First-principles data

hexagonal WSi2 (P6222) by PBEsol → total energy with respect to the MoSi2 structure type 67.35 meV/atom